Calculated properties

| formula | symmetry | theory | 4d-projected local density of states at the Fermi level per eV per yttrium atom | 5d-projected local density of states at the Fermi level per eV per platinum atom | 3d-projected local density of states at the Fermi level per eV per zinc atom |
|---|---|---|---|---|---|
| Zn3PtY | Cmcm | r²SCAN | 0.92 | 0.22 | 0.011 |